Computed values

formula & symmetry & case & method & remark & result \\
\hline
Zr6SnGeSi2 & Amm2 & - & LDA & - & N(E) within ~0.4 eV of E$_F$ 0.751 states/eV per atom \\
Y2CuZnAs2O2 & P-4m2 & Al substituting for Zn, 1 in 4 & r2SCAN+SOC & - & N(E) within ~0.4 eV of E$_F$ 0.178 states/eV per atom \\
rock-salt indium(III) arsenide & - & Ag dopant on an In site ($\mathrm{Ag_{In}}$), site fraction 1/16 & HSE06 & doubtful: this method may have relaxed the cell to another structure than the given one & N(E) within ~0.4 eV of E$_F$ 0.363 states/eV per atom \\
Mo3Ni2N & P4132 & O substituting for N, 1 in 4 & LDA & doubtful: the average over energy may be far from the value at the Fermi level itself, and can even change the other way & N(E) within ~0.4 eV of E$_F$ 0.622 states/eV per atom \\
Sr$_{14}$CaMg & P4/mmm & neutral Sr-site vacancy ($\mathrm{V_{Sr}}$) (site 5 of 5), 32 atoms/cell & HSE06 & - & N(E) within ~0.4 eV of E$_F$ 1.063 states/eV per atom \\
Ti$_5$Pt$_3$ & P6$_3$/mcm & neutral Ti-site vacancy ($\mathrm{V_{Ti}}$) (8-fold site), 32 atoms/cell & r2SCAN & - & N(E) within ~0.4 eV of E$_F$ 1.000 states/eV per atom \\
Ta$_3$Pd$_2$ & I4/mmm & - & HISS & - & N(E) within ~0.4 eV of E$_F$ 0.494 states/eV per atom \\
Ta$_2$Ru$_5$Co & P4/mmm & Nb dopant on a Ta site ($\mathrm{Nb_{Ta}}$) (next to 4 Co and 8 Ru), doped with 25% niobium & WC & - & N(E) within ~0.4 eV of E$_F$ 1.147 states/eV per atom \\
La2Rh2Au & P2/m & - & r2SCAN & - & N(E) within ~0.4 eV of E$_F$ 0.585 states/eV per atom; isotropic shear modulus μ (Hill approximation) 17.98 GPa; Young's modulus (Voigt–Reuss–Hill average) 50.37 GPa; Poisson's ratio (Hill) 0.401; longitudinal acoustic velocity (polycrystalline average) 3.337 km/s; transverse acoustic velocity v$_T$ in polycrystalline form 1.359 km/s \\
anti-ThCr2Si2-type La$_2$BiO$_2$ & - & F dopant on an O site ($\mathrm{F_{O}}$), site fraction 1/10 & optPBE-vdW & - & N(E) within ~0.4 eV of E$_F$ 0.198 states/eV per atom \\
MnCo$_4$Pd & P2/m & Pt dopant on a Pd site ($\mathrm{Pt_{Pd}}$), site fraction 1/6 & r2SCAN & - & N(E) within ~0.4 eV of E$_F$ 0.685 states/eV per atom; spin polarization near E$_F$ -58.39 %; total spin moment per cell 68.92 μ_B; max. atomic spin moment m$_s$ 3.774 μ_B \\
Ca$_2$Ag$_4$ZnAl$_3$ & P$\bar{4}$m2 & - & PBEsol & - & N(E) within ~0.4 eV of E$_F$ 0.473 states/eV per atom \\
TaNi$_3$ & P6$_3$/mmc & - & HSEsol & - & N(E) within ~0.4 eV of E$_F$ 0.303 states/eV per atom \\
Y$_2$Co$_2$Zn & P4/mbm & Li dopant on a Zn site ($\mathrm{Li_{Zn}}$), site fraction 1/6 & r2SCAN+rVV10 & - & N(E) within ~0.4 eV of E$_F$ 0.814 states/eV per atom; spin polarization near E$_F$ -34.32 %; total spin moment per cell 12.13 μ_B; max. atomic spin moment m$_s$ 1.527 μ_B \\
TaFe$_2$Pt & I$\bar{4}$m2 & Au dopant on a Fe site ($\mathrm{Au_{Fe}}$) (site 1 of 2), site fraction 1/18 & r2SCAN & - & N(E) within ~0.4 eV of E$_F$ 0.589 states/eV per atom; spin polarization near E$_F$ -48.38 %; total spin moment per cell 35.48 μ_B; max. atomic spin moment m$_s$ 2.621 μ_B \\
LaRuPdSi$_2$ & I$\bar{4}$m2 & Y dopant on a La site ($\mathrm{Y_{La}}$), site fraction 1/9 & vdW-DF3-opt1 & - & N(E) within ~0.4 eV of E$_F$ 0.547 states/eV per atom \\
Sr$_4$GaSi$_3$ & Pmm2 & Pb dopant on a Ga site ($\mathrm{Pb_{Ga}}$), site fraction 1/4 & vdW-DF3-opt1 & doubtful: the average over energy may be far from the value at the Fermi level itself, and can even change the other way & N(E) within ~0.4 eV of E$_F$ 0.407 states/eV per atom \\
C14 Laves phase KNa$_2$ & - & - & PBEsol & - & N(E) within ~0.4 eV of E$_F$ 0.572 states/eV per atom \\
Zr2PdAu & P4/mmm & Cd substituting for Au, 1 in 8 & HSE06 & - & N(E) within ~0.4 eV of E$_F$ 0.835 states/eV per atom \\
L12 Fe3Pt & Pm-3m & Cr substituting for Fe, 1 in 24 & r2SCAN & doubtful: the cells may differ in a second way, such as a distortion that only some of them made, so their differences needn't come from the stated change & N(E) within ~0.4 eV of E$_F$ 0.765 states/eV per atom; spin polarization near E$_F$ -57.45 %; total spin moment per cell 74.09 μ_B; max. atomic spin moment m$_s$ 3.188 μ_B \\
Ca2AgZn5 & P21/m & - & PBEsol & - & N(E) within ~0.4 eV of E$_F$ 0.476 states/eV per atom \\
FeCo6P4 & P-6m2 & - & PBEsol & not the ground state & N(E) within ~0.4 eV of E$_F$ 0.845 states/eV per atom; spin polarization near E$_F$ -37.71 %; max. atomic spin moment m$_s$ 2.639 μ_B \\
molybdenum diphosphide & Cmc2$_1$ & Zr dopant on a Mo site ($\mathrm{Zr_{Mo}}$), site fraction 1/12 & r2SCAN+D3(BJ)-ATM & - & N(E) within ~0.4 eV of E$_F$ 0.200 states/eV per atom \\
Ni$_3$Al$_3$Ga & R$\bar{3}$m & - & BLYP & - & N(E) within ~0.4 eV of E$_F$ 0.429 states/eV per atom \\